DFT results

Calculations on Cr incorporated on the Si sublattice in 3C-SiC [F-43m] (1×10²⁰ cm⁻³ of defects in the +2 charge state, neglecting phonon-carrier scattering) with HSE06 (partly with r2SCAN force constants) + T-matrix and Boltzmann transport (remark: the same calculation in r2SCAN missed its lab check on dopants that give free carriers; the defect's scattering is probably a little low; from a small supercell, whose images affect the defect strongly) yield a mean phonon-defect scattering rate τ⁻¹ at 2 THz from the force-constant perturbation V_K alone of 0.13 ns⁻¹, a mean phonon-defect scattering rate τ⁻¹ at 3 THz from the force-constant perturbation V_K alone of 0.65 ns⁻¹, a mean phonon-defect scattering rate τ⁻¹ at 4 THz from the force-constant perturbation V_K alone of 2.0 ns⁻¹, a mean phonon-defect scattering rate τ⁻¹ at 6 THz from the force-constant perturbation V_K alone of 8.8 ns⁻¹, a mean phonon-defect scattering rate τ⁻¹ at 8 THz from the force-constant perturbation V_K alone of 24 ns⁻¹ and a mean phonon-defect scattering rate τ⁻¹ at 12 THz from the force-constant perturbation V_K alone of 61 ns⁻¹.

Calculations on Si incorporated on the Ga sublattice in ZB GaAs (1×10²⁰ cm⁻³ of defects in the +1 charge state, neglecting phonon-carrier scattering) with HSE06 (partly with r2SCAN force constants) + T-matrix and Boltzmann transport (remark: the same calculation in r2SCAN missed its lab check on dopants that give free carriers; the defect's scattering is probably a little low) yield a mean phonon-defect scattering rate τ⁻¹ at 0.5 THz from the force-constant perturbation V_K alone of 0.0016 ns⁻¹, a mean phonon-defect scattering rate τ⁻¹ at 1 THz from the force-constant perturbation V_K alone of 0.029 ns⁻¹, a mean phonon-defect scattering rate τ⁻¹ at 1.5 THz from the force-constant perturbation V_K alone of 0.29 ns⁻¹, a mean phonon-defect scattering rate τ⁻¹ at 2 THz from the force-constant perturbation V_K alone of 3.5 ns⁻¹, a mean phonon-defect scattering rate τ⁻¹ at 3 THz from the force-constant perturbation V_K alone of 17 ns⁻¹ and a mean phonon-defect scattering rate τ⁻¹ at 4 THz from the force-constant perturbation V_K alone of 1.1 ns⁻¹.

With PBEsol (partly with r2SCAN force constants) + T-matrix and Boltzmann transport, we obtain for an interstitial Cu atom in zinc-blende InP [F-43m] (1×10²⁰ cm⁻³ of defects in the +1 charge state, neglecting phonon-carrier scattering) (remark: the same calculation in r2SCAN missed its lab check on dopants that give free carriers; the defect's scattering is probably a little low; rough, as an atom is too loosely held to be harmonic) a mean phonon-defect scattering rate τ⁻¹ at 0.5 THz from the force-constant perturbation V_K alone of 0.018 ns⁻¹, a mean phonon-defect scattering rate τ⁻¹ at 1 THz from the force-constant perturbation V_K alone of 1.1 ns⁻¹, a mean phonon-defect scattering rate τ⁻¹ at 1.5 THz from the force-constant perturbation V_K alone of 39 ns⁻¹, a mean phonon-defect scattering rate τ⁻¹ at 2 THz from the force-constant perturbation V_K alone of 43 ns⁻¹ and a mean phonon-defect scattering rate τ⁻¹ at 3 THz from the force-constant perturbation V_K alone of 11 ns⁻¹.

Calculations on Mg incorporated on the Ge sublattice in zinc-blende GeSi [F-43m] (ordered structure, neutral charge state, 2 unpaired electrons, defect concentration 1×10²⁰ cm⁻³) with HSE06 (partly with r2SCAN force constants) + T-matrix and Boltzmann transport (remark: the same calculation in r2SCAN missed its lab check; leaves out scattering by the defect's spin or reorientation; the change in the bonds probably reaches beyond the atoms calculated; rough, as its electronic state depends on the k-points; the real, disordered material conducts heat much less well) yield a mean phonon-defect scattering rate τ⁻¹ at 0.5 THz from the force-constant perturbation V_K alone of 0.053 ns⁻¹, a mean phonon-defect scattering rate τ⁻¹ at 1 THz from the force-constant perturbation V_K alone of 0.98 ns⁻¹, a mean phonon-defect scattering rate τ⁻¹ at 1.5 THz from the force-constant perturbation V_K alone of 7.5 ns⁻¹, a mean phonon-defect scattering rate τ⁻¹ at 2 THz from the force-constant perturbation V_K alone of 170 ns⁻¹, a mean phonon-defect scattering rate τ⁻¹ at 3 THz from the force-constant perturbation V_K alone of 110 ns⁻¹ and a mean phonon-defect scattering rate τ⁻¹ at 4 THz from the force-constant perturbation V_K alone of 85 ns⁻¹.

Calculations on an Er substitutional in diamond cubic Si (charge state -1, off-center Er, free-carrier scattering neglected, defect concentration 1×10²⁰ cm⁻³) with HSE06 (partly with r2SCAN force constants) + T-matrix and Boltzmann transport (remark: the same calculation in r2SCAN missed its lab check on dopants that give free carriers; from a small supercell, whose images affect the defect strongly; rough, as an atom is too loosely held to be harmonic) yield a mean phonon-defect scattering rate τ⁻¹ at 1 THz from the force-constant perturbation V_K alone of 0.94 ns⁻¹, a mean phonon-defect scattering rate τ⁻¹ at 1.5 THz from the force-constant perturbation V_K alone of 14 ns⁻¹, a mean phonon-defect scattering rate τ⁻¹ at 2 THz from the force-constant perturbation V_K alone of 400 ns⁻¹, a mean phonon-defect scattering rate τ⁻¹ at 3 THz from the force-constant perturbation V_K alone of 94 ns⁻¹, a mean phonon-defect scattering rate τ⁻¹ at 4 THz from the force-constant perturbation V_K alone of 180 ns⁻¹ and a mean phonon-defect scattering rate τ⁻¹ at 6 THz from the force-constant perturbation V_K alone of 150 ns⁻¹.

Calculations on Ca incorporated on the Ga sublattice in wurtzite GaN [P63mc] (1×10²⁰ cm⁻³ of defects in the -1 charge state, neglecting phonon-carrier scattering) with r2SCAN + T-matrix and Boltzmann transport (remark: this method missed its lab check on dopants that give free carriers; the defect's scattering is probably a little low) yield a mean phonon-defect scattering rate τ⁻¹ at 1 THz from the force-constant perturbation V_K alone of 0.17 ns⁻¹, a mean phonon-defect scattering rate τ⁻¹ at 1.5 THz from the force-constant perturbation V_K alone of 0.94 ns⁻¹, a mean phonon-defect scattering rate τ⁻¹ at 2 THz from the force-constant perturbation V_K alone of 3.8 ns⁻¹, a mean phonon-defect scattering rate τ⁻¹ at 3 THz from the force-constant perturbation V_K alone of 70 ns⁻¹, a mean phonon-defect scattering rate τ⁻¹ at 4 THz from the force-constant perturbation V_K alone of 87 ns⁻¹ and a mean phonon-defect scattering rate τ⁻¹ at 6 THz from the force-constant perturbation V_K alone of 30 ns⁻¹.

With r2SCAN + T-matrix and Boltzmann transport, we obtain for S incorporated on the N sublattice in β-Si3N4 (N 2c site on the threefold axis, +1 charge state, free-carrier scattering neglected, defect concentration 1 × 10²⁰ cm⁻³) (remark: this method missed its lab check on dopants that give free carriers; the defect's scattering is probably a little low; this method makes the pure crystal's conductivity far too high) a mean phonon-defect scattering rate τ⁻¹ at 2 THz from the force-constant perturbation V_K alone of 0.13 ns⁻¹, a mean phonon-defect scattering rate τ⁻¹ at 3 THz from the force-constant perturbation V_K alone of 1.6 ns⁻¹, a mean phonon-defect scattering rate τ⁻¹ at 4 THz from the force-constant perturbation V_K alone of 2.8 ns⁻¹, a mean phonon-defect scattering rate τ⁻¹ at 6 THz from the force-constant perturbation V_K alone of 110 ns⁻¹, a mean phonon-defect scattering rate τ⁻¹ at 8 THz from the force-constant perturbation V_K alone of 94 ns⁻¹ and a mean phonon-defect scattering rate τ⁻¹ at 12 THz from the force-constant perturbation V_K alone of 71 ns⁻¹.

With r2SCAN + T-matrix and Boltzmann transport, we obtain for an interstitial C atom in zinc-blende BP [F-43m] (q = +1, 1 unpaired spin, defect density 1e20 cm⁻³, without phonon-carrier scattering) (remark: this method missed its lab check on dopants that give free carriers; leaves out scattering by the defect's spin or reorientation) a mean phonon-defect scattering rate τ⁻¹ at 1.5 THz from the force-constant perturbation V_K alone of 0.13 ns⁻¹, a mean phonon-defect scattering rate τ⁻¹ at 2 THz from the force-constant perturbation V_K alone of 0.43 ns⁻¹, a mean phonon-defect scattering rate τ⁻¹ at 3 THz from the force-constant perturbation V_K alone of 2.8 ns⁻¹, a mean phonon-defect scattering rate τ⁻¹ at 4 THz from the force-constant perturbation V_K alone of 13 ns⁻¹, a mean phonon-defect scattering rate τ⁻¹ at 6 THz from the force-constant perturbation V_K alone of 110 ns⁻¹ and a mean phonon-defect scattering rate τ⁻¹ at 8 THz from the force-constant perturbation V_K alone of 88 ns⁻¹.